Simulation summary

hexagonal Zr3Ni2AuZn3 (#189) / r2SCAN / principal EFG component Vzz at the Au site 16.8 ×10²¹ V/m² / quadrupole asymmetry parameter for gold 0.00 / magnitude of the Au quadrupole coupling constant 222 MHz / highest nuclear quadrupole resonance frequency of gold 111 MHz